Within PBEsol+D3(BJ), Ga2AlNAs2 (No. 119) is found to have a calculated electronic band gap of 0.00 eV. TlCl (Fm-3m) was studied in DFT (PBEsol), where its average high-frequency dielectric constant equals 4.210. As measured, TlCl (Pm-3m) has an electronic permittivity of 5 (square of refractive index, labelled sodium D line). Within DFT-LDA, Sr3Hf2RuO9 (No. 123) (using the Sr3Ti2RuO9 cell parameters) is found to have a N(E) within ~0.4 eV of E_F of 0.250 states/eV per atom and a maximum site-projected spin moment of 0.000 μB. Within GFN1-xTB (tight binding), 10H-carborundum (No. 156) is found to have a harmonic mean of the directional hole effective masses of 1.032 m_0. When SiC (4H, P63mc) is measured, the hole mass is 1 m_e (300 K). Within DFT (PBEsol), cubic hafnium(IV) oxide (remark: doubtful: it includes the strain energy of another functional's geometry) is found to have a formation energy from the elements of -3.50 eV per atom. Measurements on HfO2 (monoclinic, P21/c) find a formation enthalpy of -1144.7 kJ/mol (298 K). MgPb2TeO6 (No. 225) was studied in DFT (r2SCAN), where its lowest ω_opt(Γ) (< 0 if imaginary) equals -97.64 cm-1. A sheet of WMoTe4 (uniaxial strain of +2% parallel to the shortest primitive vector, no Poisson relaxation) was studied in DFT (PBE) (remark: doubtful: it includes the strain energy of another functional's geometry), where its E_strain equals -4.984 meV atom⁻¹. Within SevenNet-0 (machine-learned potential), Bi4AsO4Br (No. 12) is found to have a cell volume per atom of 19.6 A^3/atom. Ge3Si3N8 (No. 5) (-1% equibiaxial strain in (010)) was studied in DFT (PBEsol) (remark: doubtful), where its harmonic mean of the directional hole effective masses equals 1.337 m_0. Sr2HfPbO6 (No. 123) was studied in DFT (PBEsol) (remark: without LO-TO splitting), where its ω_max(Γ) equals 764 cm-1. Within SevenNet-l3i5 (machine-learned potential), LaYAl2O6 (No. 121) ([001] axis strained uniaxially by -1%) is found to have a cell volume per atom of 10.7 A^3/atom. Within DFT (PBEsol), Pt2GaSb (Pmn21) (+2.4% biaxial strain in the (001) plane, other dimensions held) is found to have a ⟨d_NN⟩ of 2.611 Å, a minimum distance from Sb to its nearest neighbors of 2.686 Å and a distance from Sb to its farthest first-shell neighbor of 2.889 Å. α-zirconium (No. 194) (-3% equibiaxial strain in (10-10)) was studied in PW91+SOC, where its N(E) within ~0.2 eV of E_F equals 1.118 states/eV per atom. Within PET-OMat-S (machine-learned potential), CuNiRh2F12 (No. 2) (remark: without LO-TO splitting) is found to have an ω_max(Γ) of 611 cm-1. Within SevenNet-l3i5 (machine-learned potential), CrMnS2 (No. 123) is found to have a lowest ω_opt(Γ) (< 0 if imaginary) of 64.98 cm-1. PbPN3 (Amm2) was studied in DFT (PBEsol), where its calculated electronic band gap equals 0.32 eV.